First-principles data

CsGeO6Cl in P312, +1.6% uniaxial strain along [11-20]; HSE06; avg. transverse strain εT -0.417 %
hexagonal Ni3Sn, +3% uniaxial strain along [11-20]; r²SCAN; avg. transverse strain εT -0.898 %
ordered Sn0.8Ge0.2Te in No. 139, +3% uniaxial strain along [001]; r²SCAN; avg. transverse strain εT -0.042 %
tetragonal TiRh, +1.5% uniaxial strain along [001]; r²SCAN; avg. transverse strain εT -0.542 %
NiCO3 in No. 167, -1% uniaxial strain along [1-100]; r²SCAN (remark: not the ground state); avg. transverse strain εT 0.311 %
YPd5Al4 in No. 123, -0.75% uniaxial strain along [100]; r²SCAN (remark: doubtful: the k-mesh, or the interpolation on it, may be too coarse); avg. transverse strain εT 0.255 %
B11 TiAg in No. 129, +1.6% uniaxial strain along [110]; r²SCAN; avg. transverse strain εT -0.627 %
Sr2Zn3Ga4Pb in No. 115, +1.6% uniaxial strain along [110]; r²SCAN; avg. transverse strain εT -0.346 %
ilmenite-type LiNbO3 in R-3, +0.75% uniaxial strain along [1-100]; HSE06; avg. transverse strain εT -0.211 %
Cs2FeBrF6 in No. 139, -2.4% uniaxial strain along [110]; r²SCAN; avg. transverse strain εT 0.404 %
γ-Ba4Ta2O9 in No. 176, -1.2% uniaxial strain along [1-100]; HSE06; avg. transverse strain εT 0.410 %
Cr3Mo3Si2 in No. 148, +2% uniaxial strain along [1-100]; r²SCAN; avg. transverse strain εT -0.544 %
CsSn2Br5 in No. 140, +3% uniaxial strain along [110]; r²SCAN; avg. transverse strain εT -0.653 %
PtNi2In4 in No. 166, +3% uniaxial strain along [0001]; r²SCAN; avg. transverse strain εT -1.382 %
Pd5Ag2Te in No. 107, +2.4% uniaxial strain along [001]; r²SCAN; avg. transverse strain εT -1.125 %
InGa4N2As3 in R3m, -2.4% uniaxial strain along [11-20]; PBEsol; avg. transverse strain εT 0.820 %
Cs2LiRhF6 in No. 164, +2% uniaxial strain along [11-20]; PBEsol; avg. transverse strain εT -0.480 %
V5Ge3 in No. 193, -2% uniaxial strain along [1-100]; r²SCAN (remark: doubtful); avg. transverse strain εT 0.517 %
TiFe6Ge4Si2 in No. 191, +1.5% uniaxial strain along [1-100]; PBEsol (remark: doubtful); avg. transverse strain εT -0.379 %
Cu5Zn4In in P4/mmm, -1.6% uniaxial strain along [110]; r²SCAN; avg. transverse strain εT 0.518 %
V3Pd2Pt in No. 123, +0.8% uniaxial strain along [110]; r²SCAN; avg. transverse strain εT -0.300 %
CSi7 in No. 115, -3% uniaxial strain along [110]; r²SCAN; avg. transverse strain εT 0.823 %
NpCl3 in No. 176, +1.5% uniaxial strain along [0001]; PBEsol; avg. transverse strain εT -0.615 %
BaRu2SiP in I4mm, -1% uniaxial strain along [001]; r²SCAN; avg. transverse strain εT 0.181 %
V7Ru in No. 139, -4.5% uniaxial strain along [001]; r²SCAN; avg. transverse strain εT 1.562 %
Sc3Hf2N4 in No. 166, -0.5% uniaxial strain along [0001]; r²SCAN; avg. transverse strain εT 0.075 %
NpNi2Ge2 in No. 123, +1.5% uniaxial strain along [001]; PBEsol (remark: doubtful: the reference from which the result counts may be unsound); avg. transverse strain εT -0.989 %
Ti4AuC2As in No. 187, +1.5% uniaxial strain along [11-20]; r²SCAN; avg. transverse strain εT -0.468 %
NbS in No. 187, -0.75% uniaxial strain along [1-100]; r²SCAN; avg. transverse strain εT 0.191 %
V8Au in No. 139, +2% uniaxial strain along [001]; r²SCAN; avg. transverse strain εT -0.656 %
BaPb3 in No. 166, +0.75% uniaxial strain along [0001]; r²SCAN; avg. transverse strain εT -0.212 %
GdVO4 in I41/amd, +1.5% uniaxial strain along [110]; PBEsol; avg. transverse strain εT -0.639 %